Computed values

Crystal	Space group	Case	Method	Result
MoO8RuW	Cm	biaxially strained by +1.5% in the (100) plane, cell otherwise fixed	r2SCAN meta-GGA	density of states within about 0.4 eV of the Fermi level 0.210 states/eV per atom
Ga3Ge2RuY3	P-62m	-	DFT (PBEsol)	volume 19.1 Å³/atom
MgCd4SeTe4	R3m	-	DFT (PBEsol)	mean electron mass 0.08 m_e
D019 MoCo3	P63/mmc	-1% uniaxial strain along [1-100]	DFT (PBEsol)	calculated band gap 0.00 eV